According to r²SCAN, the (001) surface of Ag2 Au1 Ge2 P6 Si3 (Cm) (remark: may be polar) has a surface energy of 1.0 J/m².
According to r²SCAN, the (10-11) surface of Cs2 K1 O8 Rb3 Ta2 (R3) (remark: perhaps lowered by a distortion) has a surface energy of 0.3 J/m².